LaPdGe3 (I4mm) was studied in GGA-PBE, where its ΔH$_f$ equals -0.69 eV/atom.
Within r²SCAN+U+rVV10, LiMnI$_3$ (P6$_3$22) is found to have a ΔH$_f$ of -1.00 eV/atom.
LiNiGaF$_6$ (P4$_2$nm) was studied in r²SCAN, where its ΔH$_f$ equals -2.77 eV/atom.
KHg$_2$Tl (P6$_3$/mmc) was studied in r²SCAN, where its net magnetization equals 0.00 Bohr magnetons per atom.
Within HSE, lithium orthosilicate (Cmcm) is found to have a calculated smallest valence-to-conduction band separation at the same k-point of 7.35 eV, a density of 2.48 g/cc and an energy relative to competing phases of -32 meV/atom. Measurements on Li4SiO4 (P21/m) find a density of 2.39 g/cm³ (298 K).
spinel magnesium manganite (I4$_1$/amd) was studied in r²SCAN+U, where its maximum local magnetic moment equals 3.33 μB, its spontaneous magnetization equals 0.00 T and its E(lowest non-FM order) − E(FM) equals -46.3 meV per magnetic atom. When MgMn2O4 (phase not stated) is measured, the saturation moment per atom is 0.029 μB (4.2 K, approximate).
SmCuP$_2$ (I4/mmm) was studied in GGA-PBE, where its bulk modulus K equals 103 GPa.
Within PET-MAD, by classical dynamics at 300 K, GaAl(PO4)2 (C2) (temperature: 800) is found to have a linear thermal expansivity at 300 K by molecular dynamics using a universal machine-learned force field of 26.4 ppm/°C.
Within r²SCAN, Li$_8$CeC (C2/m) is found to have a V/N of 20.6 Å^3/atom.
ordered K$_{1.5}$Na$_{0.5}$PtAs$_2$ (Pmmn) was studied in HSE, where its calculated smallest valence-to-conduction band separation at the same k-point equals 0.86 eV.
KCoPdF$_6$ (P1) was studied in r²SCAN+U, where its net magnetization equals 0.00 Bohr magnetons per atom.
Within r²SCAN+rVV10, TiSnF$_8$ (Cmmm) is found to have a ΔH$_f$ of -3.14 eV/atom.
Within r²SCAN, gadolinium oxyselenide (I4/mmm) is found to have a ΔH$_f$ of -3.30 eV/atom.
Within r²SCAN, Ca$_2$Ir$_9$B$_6$ (P6/mmm) is found to have a V/N of 13.8 Å^3/atom.
Within r²SCAN, ordered Na$_{0.5}$Li$_{0.5}$CoN (P$\bar{4}$m2) is found to have a maximum local magnetic moment of 1.72 μB, a spontaneous magnetization of 0.00 T, an abs(P(E$_F$)) of 0.0 % and an E(lowest non-FM order) − E(FM) of -228 meV per magnetic atom.
Within r²SCAN, Cs$_2$PbNiBr$_6$ (P$\bar{6}$m2) is found to have a density of 4.60 g/cc, an energy relative to competing phases of 32 meV/atom and a cohesive energy E$_c$ of 3.04 eV/atom.
Within r²SCAN+rVV10, ordered BaZnSb$_{1.5}$As$_{0.5}$ (P4mm) is found to have a net magnetization of 0.00 Bohr magnetons per atom.
Within r²SCAN, CuNi$_{2}$B (Cmcm) is found to have a G-modulus of 70 GPa and an elastic modulus of 191 GPa.
Within r²SCAN+D4, BiSbTeSe2 (R3m) is found to have a net magnetization of 0.00 Bohr magnetons per atom.
Within r²SCAN, Mg$_2$Zr$_3$ (I4/mmm) is found to have a V/N of 22.9 Å^3/atom.
Within GGA-PBE, hafnium tetrafluoride (Pnma) is found to have a density of 6.49 g/cc, an energy relative to competing phases of 28 meV/atom and a cohesive energy E$_c$ of 5.90 eV/atom. Measurements on HfF4 (C2/c) find a cohesive energy of 5.97 eV per atom (heats of formation). Measurements on HfF4 (monoclinic, C2/c) find a density of 7.13 g/cm³.
potassium hexafluorophosphate (R$\bar{3}$m) was studied in r²SCAN0, where its ΔH$_f$ equals -3.12 eV/atom. As measured, KPF6 (phase not stated) has a formation enthalpy of -2350.6 kJ/mol.
Ca$_3$CrN$_4$ (Pmn2$_1$) was studied in GGA-PBE, where its calculated smallest valence-to-conduction band separation at the same k-point equals 1.82 eV.
SbOF (Pnma) was studied in r²SCAN, where its ΔH$_f$ equals -1.89 eV/atom.
Within GGA-PBE, ε-iron monosilicide (P2$_1$3) is found to have a V/N of 11.0 Å^3/atom.
Within r²SCAN+rVV10, RhPtAg2Cd4 (P4mm) is found to have a V/N of 17.4 Å^3/atom.
UZr$_3$N$_4$ (R$\bar{3}$m) was studied in r²SCAN (remark: the magnetic order is undecided), where its maximum local magnetic moment equals 1.57 μB, its spontaneous magnetization equals 0.23 T, its abs(P(E$_F$)) equals 13 % and its E(lowest non-FM order) − E(FM) equals 1 meV per magnetic atom.
Within HSE, AgScSe$_2$ (I4$_1$md) is found to have a calculated band gap of 1.04 eV.
Within r²SCAN, Na$_2$Tl$_3$GaO$_4$ (P1) is found to have a ΔH$_f$ of -1.27 eV/atom.
Ti2TcZn (Fm-3m) was studied in r²SCAN, where its V/N equals 15.0 Å^3/atom.
Within r²SCAN+rVV10, potassium tetrafluorobromate (I4/mcm) is found to have a density of 3.18 g/cc, an energy relative to competing phases of -73 meV/atom and a cohesive energy E$_c$ of 2.77 eV/atom.
Within LDA, CsYCdTe$_3$ (R3m) (compare: structure) is found to have a DFT-LDA atomic volume of 35.43 Å^3/atom and an E$_f$ (LDA) of -1.056 eV/atom.